wurtzite Al0.83Sc0.17N with 16.7% Y on the cation sublattice, no applied stress, one SQS realization with cell contents Al32Sc8Y8N48 / r2SCAN+rVV10 / static relative permittivity ε_r normal to c at constant strain: 10.02 / clamped static relative permittivity along the c axis: 12.98
wurtzite GaN with Dy on 25% of the cation sites, stress-free, one quasi-random Ga36Dy12N48 cell / PBEsol (remark: not checked against measurements) / static relative permittivity ε_r normal to c at constant strain: 11.60 / clamped static relative permittivity along the c axis: 14.10
B-doped wurtzite AlN (16.7% of cations replaced), dopants in full columns along [0001], Al40B8N48 supercell, cell shape and volume relaxed to zero stress / HSE06 / static relative permittivity ε_r normal to c at constant strain: 8.27 / clamped static relative permittivity along the c axis: 9.61
wurtzite GaN with 25% Fe on the cation sublattice, no applied stress, one SQS realization with cell contents Ga36Fe12N48 / HSE06 (remark: not checked against measurements; an electronic state is unsure) / static relative permittivity ε_r normal to c at constant strain: 10.30 / clamped static relative permittivity along the c axis: 11.61